Computed values

With ωB97M-V/SMD//B3LYP-D4, we obtain for the aqueous cleavage of the Ge-O bond of Ge(OH)3-OSiH3 (a cluster model of SiGe's oxide) by H3PO4 (4 further explicit waters, etchant at 1 mol/L, associative path) (remark: this method missed its lab check) a relative Gibbs energy of the post-reaction complex (25 °C, separated reactants as zero) of 22.0 kJ mol⁻¹.